Computed values

## alpha-quartz SiO<sub>2</sub>, complex formed by the O vacancy and F substituting for O, μ<sub>tot</sub>(q = 0) = 1 μB, μ<sub>tot</sub>(q = -1) = 0 μB, q = 0 in a metastable atomic configuration
HISS results
remark: it has rearranged away from the named sites; one vibration describes it poorly; such values missed their lab check
S (q = 0, from the q = -1 geometry): 110
effective phonon energy ħΩ in charge state 0, along the 0/-1 configuration coordinate: 22 meV
S (q = -1, from the q = 0 geometry): 92
effective phonon energy ħΩ in charge state -1, along the 0/-1 configuration coordinate: 36 meV
photoluminescence linewidth at 0 K for recombination of a valence-band hole with the defect in charge state -1: 0.67 eV

## monoclinic HfO<sub>2</sub> (No. 14), complex formed by Si substituting for Hf and Si substituting for Hf, spin-polarized, total moment 0 μB at charge state 0 and 1 μB at charge state -1
r²SCAN results
remark: one charge is never the lowest (negative U); one vibration describes it poorly; such values missed their lab check
S (q = 0, from the q = -1 geometry): 49
effective phonon energy ħΩ in charge state 0, along the 0/-1 configuration coordinate: 45 meV
effective phonon energy ħΩ in charge state -1, along the 0/-1 configuration coordinate: 30 meV